[PBEsol] hcp Ru Σ7 (21-30)[0001] symmetrical tilt grain boundary with Cu impurity, area per solute atom of 0.61 nm² (remark: the same calculation in r2SCAN missed its lab check): segregation energy at the preferred site with respect to the substitutional position in bulk Ru (negative = exothermic) = -0.75 eV
[ωB97M-V/SMD//B3LYP-D4 with no outer waters] [WO2(H3SiO4)2(H2O)2] in water, distorted octahedral, singlet, ligand bound by 2 O, protonated at O ×6; ligand, in any protonation state: silicate: IAO charge on W = 2.06 e, IAO fragment charge averaged over the H3SiO4 ligands = -0.39 e, avg. O(oxo) IAO charge = -0.71 e, mean q_IAO per H₂O ligand = 0.07 e, q_IAO(most positive H) = 0.434 e
[HSE06] 2H-tungsten diselenide, substitutional Ba on the W site: ZPL (h⁺ capture at q = -2) = 1.04 eV, reorganization energy for hole capture by the q = -2 defect = 0.05 eV, luminescence peak if a centre of charge -2 captures a hole radiatively = 0.98 eV, emission bandwidth at 300 K for hole capture by a center of charge -2 = 0.12 eV
[r²SCAN] α-quartz silica (No. 154), Ga interstitial migration, path: the lowest for long-range travel along one line, charge +3 (remark: a rival form or path lies close; not checked against measurements): migration barrier at a hydrostatic volumetric strain of -1.5% = 0.183 eV, migration barrier at a hydrostatic volumetric strain of +1.5% = 0.209 eV, activation energy for migration under -2% biaxial strain in the (001) plane = 0.229 eV, activation energy for migration under +2% biaxial strain in the (001) plane = 0.171 eV, migration energy at -1% strain under uniaxial stress along [100], most favorable orientation = 0.173 eV, migration energy at +1% strain under uniaxial stress along [100], most favorable orientation = 0.181 eV
[r2SCAN+rVV10] OH-terminated monoclinic HfO2(001) (7.6 bridging OH nm⁻²), band of the antisymmetric Hf-O stretch of O bonded to three Hf (mixed with the bend of OH bonded to three Hf; skeletal bend at Hf bonded to three Cl and three O; the 2nd highest in wavenumber of 3 such; one mode per cell) at the reacting site after the step O-H* + HfCl4 → O-HfCl3* + HCl, simulation cell of 1.1 nm² (remark: such values missed their lab check in r2SCAN+rVV10; the product may have lower forms; less sure, as it couples to atoms that were held): harmonic vibrational frequency = 594 cm-1
[LAK on r2SCAN geometries] a-In-Ga-O (cation ratio In:Ga = 3:1), O atom (bonded to 4 In at 2.09 to 2.24 Å), defect-free, melt-quenched sample 4 (remark: such values missed their lab check; a learned potential made the glass): ¹⁷O C_Q = 1.70 MHz
[transition-state theory on ωB97M-V//PBE0-D3(BJ)] gas-phase reaction NiCp2 + H2 → NiCpH + CpH (remark: not checked against measurements; oxidative addition wasn't searched): decadic logarithm of the rate per molecule (s⁻¹) at T = 200 °C with 100 Pa of the co-reactant = -12.9, decadic logarithm of the rate per molecule (s⁻¹) at T = 300 °C with 100 Pa of the co-reactant = -9.7, decadic logarithm of the rate per molecule (s⁻¹) at T = 400 °C with 100 Pa of the co-reactant = -7.6
[HSE06 on r2SCAN geometries] a-In-Zn-O (cation ratio In:Zn = 1:2), O atom (bonded to 3 In and 1 Zn; 3.09 Å from the defect) at an O vacancy holding one H (charge -1; as H on metal; the missing O was bonded to 2 In and 2 Zn; nearest metals Zn at 1.9 Å, Zn at 2.0 Å, In at 2.2 Å, In at 2.4 Å and Zn at 3.3 Å) (remark: such values missed their lab check; a learned potential made the glass; it may ionize in a larger cell; metals trap two of the electrons, and in HSE06 such forms are almost never as stable as charge +1; the sign means little, as η is near 1): ¹⁷O C_Q = -2.04 MHz